{"formula": "tetragonal ZnFe3O4", "sg": "P42/mmc", "xc": "a study of an altermagnet's splitting in HSE06 (with r²SCAN+U's k-mesh correction)", "remark": "from a coarse k-mesh", "mean altermagnetic splitting in HSE06 [eV]": 0.793}
{"formula": "MnFeAsO6", "sg": "P42nm", "xc": "a test of r²SCAN+U's magnetic order (no splitting calculated)", "mean altermagnetic splitting in HSE06 [eV]": 0.000}
{"formula": "perovskite yttrium chromite", "xc": "a study of an altermagnet's splitting in HSE06 (with r²SCAN's k-mesh correction)", "remark": "from a coarse k-mesh", "mean altermagnetic splitting in HSE06 [eV]": 0.017}
{"formula": "monoclinic CsReBr2Cl2", "sg": "C2/c", "xc": "a study of an altermagnet's splitting in HSE06 (with r²SCAN+rVV10's k-mesh correction)", "mean altermagnetic splitting in HSE06 [eV]": 0.045}